Calculated properties

crystal; method; result
orthorhombic V2B3(010)/tetragonal magnesium fluoride (100) junction; r2SCAN+rVV10; "minimum distance across the interface d_min 2.04 angstrom; interfacial dipole energy -0.05 eV"
cubic zirconium carbide (100)/hexagonal lithium nitride (10-10) junction; r2SCAN+rVV10; "minimum distance across the interface d_min 2.01 angstrom; interfacial dipole energy 2.36 eV"
P6/mmm TaB2(10-11) on Ia-3 Gd2O3(110); r2SCAN+rVV10; "minimum distance across the interface d_min 1.47 angstrom; interfacial dipole energy 2.32 eV"
hexagonal palladium monotelluride (10-10)/cubic barium magnesium tungstate (110) junction; r2SCAN+rVV10; "minimum distance across the interface d_min 2.01 angstrom; interfacial dipole energy 1.39 eV"
orthorhombic SrCaSi(001)/cubic aluminum phosphide (100) junction; r2SCAN+rVV10; "minimum distance across the interface d_min 2.23 angstrom; interfacial dipole energy -3.22 eV"
orthorhombic titanium monosilicide (110)/cubic cobalt triantimonide (110) junction; r2SCAN+rVV10; minimum distance across the interface d_min 2.21 angstrom
tetragonal pentaniobium trisilicide (101)/rhombohedral ZnPtF6(01-12) junction; r2SCAN+rVV10; "minimum distance across the interface d_min 2.03 angstrom; interfacial dipole energy -2.99 eV"
cubic thorium mononitride (100)/tetragonal tin monoxide (001) junction; r2SCAN+rVV10; "minimum distance across the interface d_min 3.42 angstrom; interfacial dipole energy -1.54 eV"
hexagonal PtSb(10-10)/hexagonal tungsten diselenide (0001) junction; r2SCAN+rVV10; "minimum distance across the interface d_min 3.43 angstrom; interfacial dipole energy 0.13 eV"
Pm-3m YPd3(110) on Fd-3m Gd2Ti2O7(110); r2SCAN+rVV10; "minimum distance across the interface d_min 2.14 angstrom; interfacial dipole energy 0.64 eV"
tetragonal Y2BiO2(101)/orthorhombic Ag3PSe4(010) junction; r2SCAN+rVV10; "minimum distance across the interface d_min 2.50 angstrom; interfacial dipole energy -2.79 eV"
cubic lanthanum antimonide (100)/cubic lead fluoride (110) junction; r2SCAN+rVV10; "minimum distance across the interface d_min 2.31 angstrom; interfacial dipole energy 0.58 eV"
cubic rhodium(111)/rhombohedral molybdenum disulfide (0001) junction; r2SCAN+rVV10; "minimum distance across the interface d_min 2.31 angstrom; interfacial dipole energy 0.19 eV"
tetragonal copper dialuminide (110)/cubic cadmium sulfide (110) junction; r2SCAN+rVV10; "minimum distance across the interface d_min 2.27 angstrom; interfacial dipole energy -0.63 eV"
cubic NdZn(110)/tetragonal tin monoxide (001) junction; r2SCAN+rVV10; "minimum distance across the interface d_min 3.08 angstrom; interfacial dipole energy -0.46 eV"
Pm-3m Ti3AlC(100) on Fm-3m GeTe(100); r2SCAN+rVV10; "minimum distance across the interface d_min 2.00 angstrom; interfacial dipole energy 0.40 eV"
Fd-3m LaPt2(110) on Im-3 IrSb3(110); r2SCAN+rVV10; minimum distance across the interface d_min 2.62 angstrom
tetragonal NbGa3(101)/cubic aluminum antimonide (110) junction; r2SCAN+rVV10; "minimum distance across the interface d_min 2.51 angstrom; interfacial dipole energy 0.05 eV"
Pnma IrGe(101) on R3m InSe(0001); r2SCAN+rVV10; "minimum distance across the interface d_min 2.56 angstrom; interfacial dipole energy 0.50 eV"
I41/amd Sn(110) on I41/a SrZnF4(101); r2SCAN+rVV10; "minimum distance across the interface d_min 2.10 angstrom; interfacial dipole energy -0.36 eV"
cubic scandium monosulfide (100)/orthorhombic barium titanate (100) junction; r2SCAN+rVV10; "minimum distance across the interface d_min 2.10 angstrom; interfacial dipole energy -1.48 eV"
cubic LaMg2(100)/monoclinic bismuth diselenide (10-1) junction; r2SCAN+rVV10; "minimum distance across the interface d_min 2.47 angstrom; interfacial dipole energy -1.54 eV"
hexagonal vanadium aluminum carbide (0001)/cubic lead sulfide (100) junction; r2SCAN+rVV10; "minimum distance across the interface d_min 2.28 angstrom; interfacial dipole energy 0.59 eV"
cubic ScNi2(100)/monoclinic zirconia(11-1) junction; r2SCAN+rVV10; "minimum distance across the interface d_min 1.86 angstrom; interfacial dipole energy 0.58 eV"